Nb4AlYSr3SiO14 (P21, #4)
functional: HSE06
theoretical band gap: 2.4 eV

BiPbPd5 (I4/mmm, #139)
functional: r2SCAN
theoretical band gap: 0.0 eV